First-principles data

We ran optB88-vdW//rev-vdW-DF2 on Co(0001) with adsorbed cyclo-CH2CH2CH2CHCH (remark: the same calculation in rev-vdW-DF2 missed its lab check) and found that its adsorption energy E_ads (negative = bound) is -1.06 eV and its E_form using CH4 gas and H2 gas as references is 3.74 eV.
We ran rev-vdW-DF2//r2SCAN+rVV10 on CH3I on α-cristobalite SiO2(101) with 4.9 single silanols per nm² (molecular adsorption, coverage 0.61 nm⁻²) (remark: the same calculation in r2SCAN+rVV10 missed its lab check) and found that its adsorption energy (negative if bound) is -0.39 eV.
When HBr adsorbed on the Ru(0001)(2×2)-O surface with O in hcp hollows at 1/4 ML (molecular adsorption, coverage 0.99 nm⁻²) is calculated with RPBE (remark: not checked against measurements; at best metastable, as a reacted form is lower in r2SCAN+rVV10), the adsorption energy (negative if bound) is -0.13 eV.
When BCl3 adsorbed on GaN(0001), with OH on three in four of the top Ga atoms and H2O on the rest (coverage 0.95 per nm², intact) is calculated with rev-vdW-DF2//r2SCAN+rVV10 (remark: not checked against measurements; the slab has an unscreened polarization field; the surface is metastable, as it has a lower form; at best metastable, as a reacted form is lower in r2SCAN+rVV10; a bond of the surface opens), the adsorption energy (negative if bound) is -1.54 eV.